Calculated properties

Within ωB97M-V/C-PCM//B3LYP-D4, Si–O bond cleavage in Si(OSiH3)F2-OSiH3 (a cluster model of SiO2) by OH⁻ in aqueous solution (etchant at 1 mol/L, no additional explicit waters, associative path) (remark: this method missed its lab check; with so few waters the separated reactants lie too high, so the etchant seems too reactive) is found to have a free energy of the pre-reaction complex with respect to the isolated reactants at 25 °C of 21.4 kJ/mol, a ΔG‡(TS1) vs. separated reactants (Si–O formation, 25 °C) of 33.8 kJ/mol, a relative Gibbs energy of the intermediate adduct (25 °C, separated reactants taken as zero) of -137.0 kJ/mol, a Gibbs free energy of TS2 (Si–O bond cleavage with H transfer) relative to the separated reactants at 25 °C of -67.3 kJ/mol and a ΔG_PC relative to isolated reactants (T = 25 °C) of -97.3 kJ/mol. B on Ga's site next to interstitial Be in wurtzite GaN (space group P63mc) (charge 0, C1 but nearly Cs symmetry) was studied in HSE06 at r2SCAN's lattice, where its shortest B–N bond length at the defect equals 1.431 angstrom and its mean Be–N distance (defect Be to 2 N neighbours) equals 1.650 angstrom. Within r2SCAN+rVV10, a substrate-free ZrO2 film 5 cation layers thick, cut parallel to the (211) plane of the antipolar Pbca crystal (indexed with a = 10.1 Å, b = 5.3 Å, c = 5.1 Å, coverage of 3 HF per 91 Å² on each surface) (remark: not checked against measurements) is found to have a surface energy (mean of both faces, relative to the crystal and free HF at 0 K) of 0.36 J/m2, an E_form from bulk monoclinic P21/c and free molecular HF at 0 K of 124.1 meV per cation, a parent bulk phase energy with the monoclinic (P21/c) bulk set to zero of 21.0 meV per cation and an energy of adsorption on the initially bare film, per HF (negative when energetically favoured) of -2.126 eV. Within HSE, a near-interface O vacancy in a-SiO2/β-Ga2O3(010) (3.7 Å from interface 1 on the β-Ga2O3 side, 3-fold Ga-coordinated site) (remark: one site in one model) is found to have a net magnetic moment (spin only) in charge state +1 of 1 μ_B, a shortest Ga-Ga distance across the vacancy in charge state +1 of 3.56 angstrom and a largest local magnetic moment by Hirshfeld analysis, on Ga, charge state +1 of 0.45 μ_B. A C atom (in a molecule with no bond to the surface; bonded to N and 3 C) of intact adsorbed tBuNHNH2 on α-cristobalite SiO2(101) with 4.9 single silanols per nm² (coverage 0.61 per nm²) was studied in PBEsol ΔSCF on r2SCAN+rVV10 geometries (remark: not checked against measurements), where its core-level C 1s binding-energy shift (relative to C bonded to N and 3 C in gaseous tBuNHNH2) equals 0.80 eV. Within r2SCAN+rVV10, the 6-cation-layer rutile (P42/mnm) TiO2(110) slab in vacuum (2×1 cell with bare faces: 2 Lu substituted for Ti, 1 V_O, 38 Å² cell, dopant layer = 2nd cation layer from the surface) (remark: not checked against measurements) is found to have a mean CN_eff(Lu) of 6.65, a mean lutetium bond length ⟨d⟩ of 2.247 angstrom, a mean Bader charge q_B of lutetium of 2.13 e, a Lu–Lu NN distance of 4.00 angstrom, a nearest oxygen vacancy–lutetium distance of 1.11 angstrom and a bond-vector change averaged over bonds far from the dopants of 0.02 angstrom. A C atom (in C2H5Zn; bonded to 3 H and C) of the adsorbed product of the step O-H* + ZnEt2 → O-ZnEt* + C2H6 on OH/H-terminated GaAs(110) (one OH on each top-layer Ga, one H on each top-layer As) (adsorbed at an areal density of 0.74/nm²) was studied in HSE06 ΔSCF on r2SCAN+rVV10 geometries (remark: not checked against measurements; the surface is metastable, as it has a lower form; the product may have lower forms), where its C 1s core-level shift (CLS) relative to C bonded to 3 H and C in gas-phase ZnEt2 equals -1.12 eV. The reaction N-SiHCl2* + NH2 → N-SiHCl(NH2)* + Cl (ligand's substitution by a radical; following N-H* + SiHCl3 → N-SiHCl2* + HCl; the grafted Si is bonded to one NH of the surface) on (0001) surface of β-Si3N4 covered by 6.0 NH2 and 6.0 NH per nm² (cell cross-section 1.50 nm² parallel to the surface) was studied in HSE06-D3(BJ)//r2SCAN+rVV10 with a ωB97M-V cluster correction (remark: not checked against measurements), where its energy change on going from the separated reactants to the separated products equals 0.09 eV. Within rev-vdW-DF2, CH3CHI adsorbed on the Mo(110) surface precovered with 3.6 × 10^14 PF3/cm² (1.12 nm² of surface per periodic cell) is found to have a minimum adsorbate–surface I–Mo distance of 2.86 angstrom, a max. C-H bond length (adsorbate) of 1.11 angstrom, a d(C–C) in the adsorbate of 1.47 angstrom and an intramolecular C–I bond length of the adsorbed species of 2.14 angstrom. A pair made of a calcium atom occupying an yttrium lattice site and a hafnium atom occupying an yttrium lattice site (Ca_Y–Hf_Y) in C-type Y2O3 (ground-state structure at each charge state q) was studied in r²SCAN (remark: not checked against measurements), where its relaxation volume for q = -1, E_F at the VBM equals -3.1 Å^3 and its ΔV_rel (q = -1, E_F = E_C) equals -7.4 Å^3. Within PBEsol on r2SCAN geometries, yttrium diffusing by the vacancy mechanism in zirconium nitride (ZrN) (space group #225) (Zr-site substitutional–vacancy pair, vacancy also on the Zr site) (remark: the same calculation in r2SCAN missed its lab check) is found to have an activation energy for diffusion with a frozen-in vacancy concentration of 4.52 eV. Within harmonic transition-state theory on rev-vdW-DF2, the reaction Ni(dmap)* → Ni* + dmap* on Ni/Si-terminated NiSi(111) precovered with 10.4 O per nm² (1.16 nm² cell, dmap: 1-dimethylamino-2-propoxide) (remark: this method missed its lab check on clean surfaces' barriers; the surface itself rearranges; the layer rearranges into a lower form than its reference; an adsorbed atom has sunk below the surface; the layer has a lower arrangement that the search missed; the search may have missed a lower arrangement of the layer; may include a further rebuilding of the surface; only an estimate, as no saddle converged; may be too fast, as any rise to the separated fragments isn't counted) is found to have a log10 of the reverse rate constant in s⁻¹ at 300 °C, per site at unit coverages of 1.2. Within r²SCAN, interstitial W in a-SiCN:H with 21 at.% H (charge state +4, ground-state site in each structural model, averaged over models) (remark: this method missed its lab check; the glass is a bond-switching model; the guest binds to a flaw of the glass in some cells) is found to have a NN distance around W of 1.82 angstrom. An O atom (bonded to C, and to 2 Hf of the surface) of intact adsorbed CoCp(CO)2 on HfO2(001) (monoclinic, clean surface) (adsorbed at an areal density of 0.95/nm²) was studied in r2SCAN ΔSCF on r2SCAN+rVV10 geometries (remark: its lab check passed, but had no case like this; the surface is metastable, as it has a lower form; a bond of the surface opens), where its O 1s XPS shift due to initial-state effects, measured from the substrate's own peak equals 1.14 eV. Within r2SCAN+rVV10//rev-vdW-DF2, the reaction Al(CH3)* → Al* + CH3* on Al-terminated Al3Ti(110) precovered with 10.7 C per nm² (1.4 nm² cell) (remark: this method puts whole depositions too far uphill; the surface itself rearranges; the layer rearranges into a lower form than its reference; the layer has a lower arrangement that the search missed; may include a further rebuilding of the surface) is found to have a reaction energy with each species adsorbed separately of -0.21 eV. The etch step *In + *AsH2 + HBr(g) → *In-Br + AsH3(g) (HBr turning AsH2 into AsH3; once the site has reacted with 2 HBr) on bare InAs(110) (1.57 nm² cell) was studied in RPBE//r2SCAN+rVV10 (remark: not checked against measurements; a higher saddle may lie on the way; a lower path may exist; the saddle covers only a later part of the step; the saddle covers only part of the step), where its energy barrier for the back reaction from the adsorbed product complex equals 0.58 eV. The reaction OH* → O* + H* (ligand's decomposition on a metal; following H2O → OH* + H) on pristine Al(111) surface (cell cross-section 1.10 nm² parallel to the surface) was studied in r2SCAN+rVV10, where its zero-point energy correction to the activation energy equals -0.18 eV and its ZPE contribution to the reaction energy ΔE equals -0.14 eV. thermal ALD of TaSi2 on Si-terminated TaSi2(10-12) from TaH3Cp2, then SiH2I2 (doses: 10 Pa for 2 s then 100 Pa for 10 s, with 5 s purges) was studied in a mean-field microkinetic model on r2SCAN+rVV10//rev-vdW-DF2 (worse than guessing on published processes) (remark: this model missed its lab check; the model has no sink for the precursor's carbon, so any that stays limits growth; saturation is unsure, as dense layers rebuild the surface; no growth of TaSi2, with solid SiC favoured; that may be false, as this functional puts deposition too far uphill), where its net per-cycle Si growth at 400 °C equals 0.00 atoms/nm² and its net per-cycle Ta growth at 400 °C equals 0.00 atoms/nm². SrF2 (space group Fm-3m) (fluorite-type structure, in tension along [100], other stresses relaxed) was studied in r²SCAN (remark: past the first instability in r2SCAN), where its length of the most stretched F–F bond at 32.5% tensile strain equals 3.835 angstrom, its length of the most stretched F–F bond at 35% tensile strain equals 3.907 angstrom, its length of the most stretched F–F bond at 37.5% tensile strain equals 3.980 angstrom, its length of the most stretched F–F bond at 40% tensile strain equals 4.052 angstrom, its length of the most stretched F–F bond at 42.5% tensile strain equals 4.124 angstrom and its length of the most stretched F–F bond at 45% tensile strain equals 4.197 angstrom. Within r2SCAN on HSE06 geometries, an iron atom occupying a silicon lattice site (Fe_Si) in beta-SiC (3C polytype, charge 0, spin 2, about C3v symmetry, nucleus: C with 3 Si at 1.86 to 1.89 Å and 1 Fe at 1.97 Å, 1.97 Å from the atom with the most spin, mean of 3 alike) (remark: may be spin-contaminated; in a test radical the isotropic part was over 25% off the all-electron value) is found to have an A_iso(¹³C) of 6.01 MHz and a dipolar ¹³C hyperfine coupling constant T (A∥ = a_iso + 2T) of 3.59 MHz. Sn diffusion along the (11-22)[1-100] symmetric tilt grain boundary in hcp Ru was studied in GGA-PBEsol (remark: the same calculation in r2SCAN missed its lab check), where its energy of substitutional Sn above the most favourable Sn configuration there equals 0.00 eV and its excess energy of the Sn_Ru–V_Ru defect complex over the most favorable Sn state there equals 1.93 eV. Within r²SCAN, a Zn atom (bonded to 4 O; 3.05 Å from the defect) at an O vacancy holding one H (charge +1; as H on metal; the missing O was bonded to 2 In and 2 Zn; nearest metals Zn at 1.7 Å, In at 2.0 Å, In at 2.6 Å, Zn at 2.8 Å and Zn at 3.0 Å) in amorphous In-Ga-Zn-O (In:Ga:Zn = 5:1:6) (remark: not checked against measurements; a learned potential made the glass; without the cell's charged background, about 0.2 eV higher per unit of positive charge; with the core hole its sign may differ) is found to have an initial-state Zn 1s core-level shift (CLS) from the mean Zn binding energy in the defect-free film of 0.14 eV and an initial-state zinc 1s core-electron binding energy minus that of the same atom without the defect of 0.15 eV. Within r²SCAN, cleavage fracture on (0001) planes in titanium aluminum nitride (Ti2AlN) (space group #194) (Mₙ₊₁AXₙ structure, interlayer cut at an interplanar distance of 2.24 Å, with Ti and Al terminations on the two faces) is found to have a broken-bond density of 39.1 per nm² and a constrained (uniaxial-strain) modulus M normal to the plane of 312 GPa. Within RPBE, a pair made of an interstitial nitrogen atom and a vacancy on the aluminum sublattice (N_i–V_Al) in Cu-Al compound CuAl (space group #12) (Al vacancy on Wyckoff 4i, NN Cu at 2.43 Å, β = 125°) (remark: not checked against measurements; a lower pair with a displaced host atom isn't counted; probably only metastable against splitting into two defects) is found to have a defect formation energy relative to the lowest-energy N site at the Cu-rich limit where a native defect becomes spontaneous of 0.72 eV, a defect formation energy relative to the lowest-energy N site at the Al-rich limit where a native defect becomes spontaneous of 1.52 eV and a ΔE_f relative to the most stable N site (midpoint chemical potentials) of 1.12 eV. Within HSE06 on r2SCAN+rVV10 geometries, a bilayer of α-In2Se3-type In2Te3 (fourfold side up) on α-In2Se3-type In2Te3 (fourfold side down) in AbBcA CaBbC stacking (sites lettered from the bottom, anions in capitals) (remark: not checked against measurements; a layer's own planes slip at some shifts, so it may keep its form only by symmetry) is found to have a calculated band-gap energy of 1.07 eV. Within TASK, V_O near the interface of amorphous Al2O3 deposited on monolayer MoS2 (z = 1.5 Å into amorphous Al2O3, with z = 0 at interface 1) (remark: one site in one model; one charge is only metastable; includes a wider rearrangement of the stack; a lower structure may be missing; the same calculation in HSE06 missed its lab check) is found to have an ε(+2/+1) − E_VBM (monolayer MoS2) of 4.24 eV and an ε(+2/0) − E_VBM (monolayer MoS2) of 3.15 eV. Within r2SCAN+rVV10, CHF3 on the fluorinated rutile SnO2(110) surface carrying 4.7 terminal and 4.7 bridging F atoms per nm² (not dissociated, surface concentration 0.78E14 cm-2) is found to have a surface deformation energy of 0.01 eV, a distortion energy of the adsorbate, E_dist,ads of 0.01 eV, an interaction energy of the strained adsorbate and surface in the distortion/interaction analysis of -0.37 eV, a non-local van der Waals contribution to the adsorption energy of -0.16 eV, an adsorption-induced change in zero-point energy of 0.02 eV and a maximum harmonic frequency of the adsorbate of 3148 1/cm. Within LAK on r2SCAN geometries, crystalline AlSb (F-43m) containing 6.25 Be_Al impurities per hundred Al sites (1.1×10²¹ cm⁻³) (neutral dopants in a periodic supercell, lattice constants fixed at the undoped r2SCAN+rVV10 values, without SOC) (remark: the same calculation in HSE06 missed its lab check) is found to have an optical effective mass of holes m*_opt of 0.442 m_e and an unscreened plasma frequency of 1.83 eV. Within HSE, Fe on Mg's site in MgO (space group Fm-3m) (charge +1, spin 5/2, about Oh symmetry) is found to have a net unpaired spin on all iron atoms combined of 4.27 electrons, a net unpaired spin on all magnesium atoms combined of 0.02 electrons and a net unpaired spin on all oxygen atoms combined of 0.71 electrons. Hf migration by the vacancy mechanism in NiAl (space group Pm-3m) (starting from Hf on Ni's site and a vacancy of Ni, whose lowest pair has Hf moved to Al's site) was studied in optB86b-vdW on r2SCAN geometries (remark: the same calculation in r2SCAN missed its lab check; an upper bound), where its activation energy for diffusion with a frozen-in vacancy concentration equals 2.16 eV. an O vacancy near the interface of orthorhombic Hf0.5Zr0.5O2(100) on amorphous SiO2 (1.8 Å into the orthorhombic Hf0.5Zr0.5O2 from interface 2) was studied in TASK (remark: one site in one model; a metastable level in HSE06; the same calculation in HSE06 missed its lab check), where its Fermi energy, from the orthorhombic Hf0.5Zr0.5O2 VBM, at which charge states 0 and -1 are equally stable equals 4.62 eV and its Fermi energy, from the orthorhombic Hf0.5Zr0.5O2 VBM, at which charge states -1 and -2 are equally stable equals 4.41 eV. Within HISS, an O vacancy with one H inside, in amorphous InSbO (cation ratio In:Sb = 5:1) (remark: a learned potential made the glass; not checked against measurements; some of its traps are shallow in r2SCAN, and may ionise in a larger cell) is found to have a standard deviation of the (+1/-1) charge transition level over sites of 0.14 eV and a spread (1σ) of the +1/-1 defect transition level over sites, once any downhill hop has occurred in each charge state of 0.14 eV.